formula & space group & system & theory & remark & smallest-magnitude principal value of the ⁹¹Zr hyperfine tensor [MHz] & A(⁹¹Zr) principal value (middle in magnitude) [MHz] & ⁹¹Zr principal hyperfine coupling constant of largest magnitude [MHz] \\
\hline
monoclinic ZrO2 & P21/c & Mg on Zr's site next to N on O's site, charge 0, spin 1/2, on the O site with 3 Zr at a mean 2.09 Å, about C1 symmetry, nucleus: Zr with 6 O at 2.05 to 2.31 Å and 1 N at 2.26 Å, 2.26 Å from the atom with the most spin & HSE06 & the isotropic part is numerically unsure by about 3 MHz; the isotropic part lacks core polarization & 13.6 & 14.4 & 16.0 \\